Mo2STe3 (space group P-6m2, #187), S_i⁰, supercell size: 48 atoms by r2SCAN+rVV10 (remark: doubtful) → net spin magnetization integrated over the cell 0.197 μ_B, largest atomic spin magnetic moment 0.078 μ_B
LaY3S6(010) surface (space group P21/m, #11), 6.0 Å thick film by DFT-PBEsol → conduction band minimum below the vacuum level 3.78 eV
InSb2Te4 (space group C2/m, #12) by rev-vdW-DF2 → near-Fermi-level density of states (DOS, window half-width ≈ 0.4 eV) 0.388 states/eV per atom
Ni2Sn3(0001) surface (space group R-3c, #167), 10.9 Å thick film by hybrid DFT (HSE06) → E_vac − E_F 3.99 eV
β-ditantalum nitride, Li_Ta, substituted fraction x = 1/18 by DFT (r2SCAN) → near-Fermi-level density of states (DOS, window half-width ≈ 0.4 eV) 0.300 states/eV per atom
Pd4Cu (space group Fmmm, #69) by EAM (force field) → VRH shear modulus G 48.12 GPa, E_VRH 132.4 GPa, elastic stiffness coefficient c11 257.5 GPa, elastic stiffness coefficient c12 118.6 GPa, elastic stiffness coefficient c13 160.0 GPa, elastic stiffness coefficient c33 204.1 GPa
Li3SrNb4O12 (space group Im-3, #204), P_O, substituted fraction x = 1/24 by DFT (r2SCAN) → lattice parameter along the a axis 7.771 Å, ⟨d⟩ from the doped site to its 3 NNs 2.352 Å, per-atom volume change ΔV/V_0 4.913 %
lutetium orthovanadate (LuVO4), (001)-oriented slab, ~8 Å thick, indexed on the ordered crystal's axes by DFT (r2SCAN) → calculated E_g^dir 2.821 eV
SrCa2ZnN (space group Pmmm, #47), K_Sr, substituted fraction x = 1/6 by SOGGA (remark: doubtful: it includes the strain energy of another functional's geometry) → substitution energy E_sub 1.47 eV
IrPTe(010) surface (space group Pmn21, #31), 19.6 Å thick film by SOGGA → surface energy per unit area 1.55 J/m2
LaYCo2 (space group Amm2), neutral Co interstitial, 28-atom cell, from the pure elements by hybrid DFT (HSE06) (remark: doubtful: it includes the strain energy of another functional's geometry) → E_f -4.92 eV
Ti4Mn16AlGa3 (space group P-43m, #215) by DFT-PBEsol (remark: doubtful: the cell and its end members may not have kept one structure) → E_mix (ref. TiMn4Al and TiMn4Ga, both F-43m) -0.370 meV atom⁻¹
B5SbAs4 (space group R3m), (11-20) surface, 6.9 Å film by TASK → conduction band minimum below the vacuum level 4.28 eV
Co6CuAg (space group Pmm2, #25) by hybrid DFT (HSE06) (remark: doubtful: the cell isn't fully relaxed) → total magnetic moment per atom 1.52 μB/atom
LaY5SbAs5 (space group P1) by DFT-PBEsol → near-Fermi-level density of states (DOS, window half-width ≈ 0.4 eV) 0.155 states/eV per atom, E_mix (ref. LaY5Sb6 and LaY5As6, both C2/m) 14.02 meV atom⁻¹
Ti5Al2C2N (space group R-3m), neutral O interstitial, 40-atom cell, from the pure elements by SevenNet-0 (machine-learned potential) → E_f -2.88 eV